Calculated properties

LaLiS2 (R-3m, No. 166)
functional: G0W0 from r2SCAN (with r2SCAN's spin-orbit coupling added)
calculated least direct gap by G0W0 with spin-orbit coupling: 4.05 eV
calculated excess of the least direct gap over the band gap by G0W0 with spin-orbit coupling: 0.71 eV

OsRuLu4 (Cmmm, No. 65)
functional: r²SCAN
calculated band gap: 0.00 eV